Computed values

## Al2MoSe4 [P-1]
r²SCAN+rVV10 results
volume per atom: 23.4 Å^3/atom

## PON [Cmcm]
DFT (r2SCAN) results
volume per atom: 8.5 Å^3/atom

## CrP2N5 [P-1]
r²SCAN+rVV10 results
volume per atom: 12.8 Å^3/atom

## Fe5Pd [P4/nmm]
DFT (r2SCAN) results
magnetization M: 2.32 μB/atom

## ZnAlGeN3 [Cc]
DFT (r2SCAN) results
volume per atom: 11.1 Å^3/atom

## Sc4Ge4NO2F27 [P1]
r²SCAN+rVV10 results
volume per atom: 14.3 Å^3/atom

## NiZr2O5 [P21/c]
r²SCAN+U results
ρ_calc: 5.85 g/cm³
decomposition energy (negative if stable): 69 meV atom⁻¹

## HgIn2S4 [Fd-3m]
r²SCAN+rVV10 results
enthalpy of formation: -0.66 eV/atom

## Sc4Mg3Ag3 [P4mm]
DFT (r2SCAN) results
volume per atom: 20.9 Å^3/atom

## Zr(HPO4)F2 [P2]
AFQMC on cohesion (with the RPA's size correction) results
auxiliary-field QMC cohesive energy E_coh: 5.58 eV/atom
fraction of the cohesive energy due to electron correlation: 33 %

## In4C [P2/c]
DFT (r2SCAN) results
enthalpy of formation: 0.02 eV/atom

## ErZn2 [P6/mmm]
DFT (r2SCAN) results
ρ_calc: 8.58 g/cm³
N(EF): 0.518 per eV per atom

## Rb4AgCuTiF12 [I41md]
r²SCAN+U results
magnetization M: 0.00 μB/atom

## Fe8NiRh7 [Pm-3m]
DFT (r2SCAN) results
shear elastic modulus: 63 GPa
E-modulus: 171 GPa

## ScHfPt2GeAs [P21/m]
r²SCAN+D4 results
volume per atom: 16.8 Å^3/atom

## AlB2-type GdB2
DFT (r2SCAN) results
ρ_calc: 7.96 g/cm³
decomposition energy (negative if stable): 64 meV atom⁻¹
E_coh per atom: 5.99 eV/atom
N(EF): 0.42 per eV per atom
observed: density 7.96 g/cm³ (AlB2 type, calculated from lattice constants)